DFT results

Formula, Symmetry, Case, Functional, Density of electronic states g(E) within roughly 0.2 eV on either side of the Fermi level [states/eV per atom], Average electron speed at the Fermi level [10⁵ m/s], Strain-induced change in total energy [meV per atom], ⟨σ∥⟩ (tension positive) [GPa]
IrNiCu2, C2/m, +2% biaxial strain in the (100) plane, r2SCAN meta-GGA, 0.989, 2.825, 13.14, 8.231